DFT results

methylated amorphous SiO2 with 2.8 Si-CH3/nm² and 1.4 OH/nm² (model of SiOCH), tricarbonyl(trimethylenemethane)ruthenium adsorbed on a full inhibitor layer of tris(dimethylamino)(methyl)silane (bound by SiMe(NMe2)3 + H* → SiC5H15N2* + C2H7N; 0.7 per nm²), 10 Pa gas pressure, 1.45 nm² cell by transition-state theory on rev-vdW-DF2//r²SCAN+rVV10 (remark: not checked against measurements; one patch of a glass that a learned potential made; the slab may have a lower form; with estimated vibrations) → log₁₀ of the equilibrium fractional surface coverage of the undissociated molecule at 250 °C, reactions excluded -9.7
a-Ga2O3, O atom (bonded to 3 Ga at 1.80 to 1.92 Å) (the higher in coupling of 2 such), no defects, quench #2 by HSE06 on r²SCAN geometries (remark: such values missed their lab check; a learned potential made the glass) → ¹⁷O C_Q 5.10 MHz
an isolated pair of neutral He and Mg atoms, lowest electronic state found, positive if the Mg end is positive by scalar-relativistic r²SCAN → μ(R = 1.2 Å) -3.78 D, μ(R = 1.3 Å) -3.77 D, μ(R = 1.4 Å) -3.68 D, μ(R = 1.5 Å) -3.52 D, μ(R = 1.6 Å) -3.31 D, μ(R = 1.8 Å) -2.79 D
(0001) face of beta-Si3N4 carrying 6.0 NH2 sites and 6.0 NH sites per nm², band of the bend of NH bonded to two Si (the highest in wavenumber of 4 such; one mode per cell) at the reacting site after the step N-HfCl3* + NH3 → N-HfCl2(NH2)* + HCl (earlier: HfCl4 binds at N-H and loses Cl as HCl), A_cell = 1.5 nm² by rev-vdW-DF2 (remark: not checked against measurements; the product may have lower forms) → infrared intensity I⊥ (per cell, field perpendicular to the surface plane) 0.0 km/mol
AlSb (space group F-43m), Mn on Al's site, with the pure elements as reservoirs by rev-vdW-DF2 with HSE06 band edges (remark: not checked against measurements) → defect formation energy at mid-gap 1.21 eV, defect charge state q (EF at midgap) -1 e
ZnSe (zinc selenide) (space group F-43m, #216), antiphase boundary on (110), translated parallel to the fault from the ideal position, stretched 2% along both in-plane axes by PBEsol on r²SCAN geometries (remark: not checked against measurements) → planar fault energy 1663 mJ/m²
Ga-doped polar orthorhombic Hf0.5Zr0.5O2 (Pca2₁) with Ga on 12.5% of cation sites and charge-compensating vacancies on 3.12% of O sites, one Hf14Zr14Ga4O62 quasi-random supercell as a single-domain (111) film, equibiaxial strain of +2%, Voigt axes set with 1 on the long axis and 3 on the polarization vector counted from the fluorite structure by DFT-r2SCAN (remark: not checked against measurements; the polar phase is strongly distorted) → elastic tensor component C11 245 GPa, elastic tensor component C22 339 GPa, elastic tensor component C33 345 GPa, elastic tensor component C23 113 GPa, elastic tensor component C13 61 GPa, elastic tensor component C12 97 GPa
amorphous indium gallium zinc oxide with an atomic ratio of In:Ga:Zn = 4:2:3, O atom (bonded to 1 In and 2 Ga; 2.46 Å from the defect) at an O vacancy (charge +2; the missing O was bonded to 1 Ga and 2 Zn; nearest metals Zn at 2.0 Å, Ga at 2.1 Å, Zn at 2.3 Å, In at 3.5 Å and Ga at 3.6 Å) by DFT-r2SCAN (remark: not checked against measurements; a learned potential made the glass; without the cell's charged background, about 0.2 eV higher per unit of positive charge; with the core hole its sign may differ) → initial-state O 1s core-level binding energy shift relative to the O average in the defect-free film 0.32 eV, initial-state chemical shift of the O 1s XPS binding energy from the same atom's defect-free value 0.50 eV
reaction Ni(tmeda)Cl2* → Ni(CH3N(CH2)CH2CH2N(CH3)CH3)Cl2* + H* on Al/Ni-terminated NiAl(110) precovered with 12.2 Al per nm², 1.64 nm² cell, tmeda: tetramethylethylenediamine by optB88-vdW//rev-vdW-DF2 (remark: the same calculation in rev-vdW-DF2 missed its lab check on clean surfaces' barriers; only an estimate, as no saddle converged; it binds differently on the clean surface) → ETS(covered) − ETS(clean), both relative to the gas phase -1.06 eV
amorphous In-Ga-Zn oxide (In:Ga:Zn = 2:1:2), Zn atom (neighbours O at 1.94, 2.06 and 2.12 Å; H at 1.54 Å; nearest metal Zn at 2.95 Å; 1.54 Å from the defect) at interstitial H (charge -1; as H on metal; nearest metals Zn at 1.5 Å, Zn at 1.9 Å, Zn at 2.3 Å, In at 2.7 Å and Zn at 3.3 Å) by r²SCAN ΔSCF (remark: not checked against measurements; a learned potential made the glass; usually not the lowest form at this charge; includes a lasting rearrangement of the glass; without the cell's charged background, about 0.2 eV higher per unit of positive charge) → ΔBE(Zn 2p) relative to the Zn mean in the defect-free film 0.15 eV
amorphous ternary oxide containing indium and gallium in a mole ratio of 1 to 1, O atom (bonded to 1 In and 2 Ga; 2.98 Å from the defect) at an O vacancy (charge 0; the missing O was bonded to 3 In and 1 Ga; nearest metals Ga at 1.8 Å, In at 1.8 Å, In at 2.2 Å, In at 2.5 Å and Ga at 3.3 Å) by DFT-r2SCAN (remark: such values missed their lab check; a learned potential made the glass) → ¹⁷O C_Q 5.81 MHz, EFG tensor asymmetry 0.15
P-O bond-breaking step in PSG wet etching by aqueous OH⁻ (cluster model PO(OH)2-OPO(OH)2), 3 additional explicit water molecules, 1 M etchant, dissociative pathway by PBE0-D3(BJ)/SMD//B3LYP-D4 (remark: this method missed its lab check) → Gibbs free energy of the reactant complex relative to the separated reactants at 25 °C -126.9 kJ mol⁻¹, G_INT − ΣG(isolated reactants) at 25 °C for the bond-broken intermediate with the vacated site unoccupied -12.0 kJ mol⁻¹, G_rel of the product complex (25 °C, reference: infinitely separated reactants) -151.0 kJ mol⁻¹
gas-phase electron-impact dissociative ionization e + RuO2Br2 → RuOBr2⁺ + O + 2e by B2GP-PLYP-D3(BJ)//ωB97X-D3(BJ) (remark: not checked against measurements; spin-contaminated) → thermochemical threshold at 0 K 13.70 eV
NiSi2 (nickel disilicide), open step along [11-2] on the (111) surface, fluorite structure, unreconstructed, terrace ending in a whole Si-Ni-Si layer, one layer high, from the vicinal (132) surface with terraces 7.6 Å wide, second lowest-energy edge termination in PBEsol at midway chemical potentials, whose least coordinated atom is Si with 5 neighbours, with 1 more Si atom per period than the crystal and its terraces would have, mean over the Ni atoms with 7 neighbours within 2.80 Å by DFT-PBEsol → outward displacement from the bulk position normal to the vicinal surface -0.04 Å, average bond length change relative to bulk -0.2 %, occupied d-band center relative to the Fermi level -3.13 eV
(110) surface of germanium with every outermost atom terminated by a single hydrogen atom, etch step (*Ge)(*GeH)2GeF + HF(g) + HF(g) → (*Ge)(*GeH)GeF2 + *GeH2 + HF(g) (HF breaking the Ge-Ge chain bond, with a second HF as the proton's relay), 1.36 nm² slab model by r²SCAN+rVV10 → equilibrium length of the product's new Ge-F bond 1.76 Å, equilibrium length of the product's new Ge-H bond 1.55 Å
the gas-phase dissociative ionization e⁻ + Hacac → CH3C(O)CHC(CH2)OH + H⁺ + 2 e⁻, parent molecule: acetylacetone (enol) by ωB97M-V//ωB97X-D3(BJ) → thermochemical threshold at 0 K 17.34 eV